compound & functional & calculated bandgap energy [eV] & measured \\
\hline
3C-silicon carbide & GW (G₀W₀@PBEsol) & 2.25 & band gap 2.3 eV (3C, indirect) \\